{"compound": "Hf₂Ir₅Sn", "space_group": "Pbam, orthorhombic", "method": "DFT-r2SCAN", "electric field gradient Vzz at Hf [×10²¹ V/m²]": -7.12, "absolute value of the nuclear quadrupole coupling constant of hafnium [MHz]": 580, "highest ν_NQR(Hf) [MHz]": 123}
{"compound": "pseudowollastonite-type BaGeO3", "space_group": "C2/c", "system": "Co on Ge's site, site 8f at 0.12 0.46 0.25", "method": "r2SCAN with HSE06 band edges", "(+2/+1) CTL above the VBM [eV]": 0.37}
{"compound": "Rb₃MgHg₂Cl₉", "space_group": "P-3m1, trigonal", "method": "r2SCAN+rVV10", "absolute value of the nuclear quadrupole coupling constant of mercury [MHz]": 4.59, "highest ν_NQR(Hg) [MHz]": 2.30}
{"compound": "AgAuBr4", "space_group": "C2/c", "method": "r2SCAN+rVV10", "electric field gradient Vzz at Au [×10²¹ V/m²]": -0.59, "asymmetry parameter of the electric field gradient at Au": 0.84, "absolute value of the nuclear quadrupole coupling constant of gold [MHz]": 7.75, "highest ν_NQR(Au) [MHz]": 4.31}
{"compound": "Rb₂RuF₈", "space_group": "C2/m, monoclinic", "method": "DFT-r2SCAN", "net magnetization [T]": 0.053}
{"compound": "NaPbMoF₆", "space_group": "P-31c, trigonal", "method": "r2SCAN + spin-orbit coupling", "Mo orbital moment for magnetization along the c axis [μB]": -0.078, "orbital moment μL of Mo with magnetisation parallel to [1 −1 0] [μB]": -0.074}
{"compound": "orthorhombic La₂TiO₅", "system": "Al_Ti defect, defect formation energy minimized over growth conditions", "method": "r2SCAN with HSE06 band edges", "formation energy (EF = Eg/2) [eV]": 0.19}
{"compound": "15R-SiC", "space_group": "R3m, rhombohedral", "method": "DFT-r2SCAN", "ordinary refractive index": 2.562, "lab value": "refractive index 2.6293 (15R, at 671 nm, in the basal plane)"}
{"compound": "Si₃N₄ glass", "system": "Cr_Si defect", "method": "DFT-HSE06", "remark": "this method missed its lab check in oxides; a learned potential made the glass", "standard deviation of the site distribution of vertical levels for the +1 to 0 transition, referenced to the valence band top [eV]": 1.01}
{"compound": "CuCr₃O₈", "space_group": "C2/m, monoclinic", "method": "r2SCAN+U", "energy above hull (E_hull) [meV/atom]": 41}
{"compound": "Ti2TaAuC", "space_group": "P4/mmm", "method": "DFT-r2SCAN", "spin-wave stiffness constant D [meV Å²]": 634, "exchange stiffness parameter [pJ/m]": 3.4}
{"compound": "Ca₂RhPt₂", "space_group": "Immm, orthorhombic", "method": "DFT-r2SCAN", "asymmetry parameter of the electric field gradient at Rh": 0.55}
{"compound": "Cs2HgPuCl6", "space_group": "Pmmn", "method": "r2SCAN+rVV10", "electric field gradient Vzz at Hg [×10²¹ V/m²]": 4.31, "asymmetry parameter of the electric field gradient at Hg": 0.79}
{"compound": "cubic Laves phase LaRu₂", "method": "DFT-r2SCAN", "remark": "The state that began with all its spins parallel has moments of quite other sizes, and lies 0.56 meV per spin above this order in r2SCAN, which is far less than in the model. So its spins don't follow the model, and none of these values can be relied on", "θCW [K]": 144, "speed of the fastest magnons [km/s]": 24}
{"compound": "a-Ti₀.₈Si₀.₂O₁.₇₁N₀.₁₉ gate dielectric on GaN", "method": "DFT-r2SCAN", "remark": "a learned potential made the glass", "volumetric mass density of the gate dielectric [g/cm^3]": 2.938, "high-frequency dielectric constant of the insulator": 4.017}
{"compound": "Hf₂AuAl", "space_group": "P4/mmm, tetragonal", "method": "DFT-r2SCAN", "electric field gradient Vzz at Hf [×10²¹ V/m²]": 8.64, "absolute value of the nuclear quadrupole coupling constant of hafnium [MHz]": 704, "highest ν_NQR(Hf) [MHz]": 151, "electric field gradient Vzz at Au [×10²¹ V/m²]": -17.7, "asymmetry parameter of the electric field gradient at Au": 0.00}